[HISS] V_O near the SiO2/4H-SiC(11-20) interface, a-SiO2 side of interface 1, d = 0.6 Å (remark: one site in one model; shallow levels aren't counted): lowest-formation-energy charge state with the Fermi level at the valence band edge of 4H-SiC = 2 e, q at E_F = E_CBM (4H-SiC) = 0.00 e